Computed values

Crystal	Symmetry	Functional	D<sub>calc</sub> [g/cm³]	Energy relative to competing phases [meV per atom]	measured
MnF2	Pnma	r2SCAN+U+rVV10	3.80	62	MnF2 (tetragonal, P42/mnm): density = 3980 kg/m³ (298 K)